Simulation summary

NaBaZnSb [F-43m] / GGA-PBEsol (remark: without LO-TO splitting) / maximum zone-center phonon frequency (no LO-TO splitting) 130 cm⁻¹
rock-salt YN [Fm-3m], +1% uniaxial strain along [001] / LDA / computed bandgap energy 0.00 eV; vs observed: unstrained YN (Fm-3m): band gap = 1.5 eV
2H-tungsten ditelluride / LAK / m_h* (harmonic average over directions) 0.463 m₀ / median energy of optical transitions 3.769 eV
YSeF [C2/m] / rev-vdW-DF2 / lowest zone-center optical phonon frequency (negative if imaginary) 72.96 cm⁻¹
FeNi [P42/mmc, No. 131], relaxed from Pmmm / r2SCAN+rVV10 (remark: doubtful: it includes the strain energy of another functional's geometry) / total energy with respect to the P42/mmc structure -1.20 meV per atom
In2Pd2Au [I4mm, No. 107] / r²SCAN / volumetric mass density 11.45 g cm⁻³ / ⟨d_NN⟩ 2.703 Å / lattice constant a 3.619 Å / unit cell dimension c 14.16 Å / average of the 9 shortest interatomic distances from the Pd site 2.864 Å
Bi2MgCaRb2 [P-4m2, No. 115] / PET-OMat-S+D3(BJ) (machine-learned potential) / C44 7.30 GPa / Poisson's ratio (Voigt–Reuss–Hill average) 0.269 / polycrystalline P-wave velocity 2.638 km/s / shear sound speed (polycrystalline) 1.483 km/s / Debye temperature from elastic constants 146.1 K
AuIrHf [Cmcm, No. 63] / WC / density of states N(E) averaged over approximately E_F ± 0.2 eV 0.486 states/eV per atom